Calculated properties

| crystal | symmetry | case | functional | volume [Å³ per atom] |
|---|---|---|---|---|
| Sr2CaO3 | P-3m1 | +1.2% biaxial strain in the (0001) plane | revPBE+D3 | 16.4 |
| ordered PbS0.5Se0.5 | R-3m, #166 | - | PBE | 28.5 |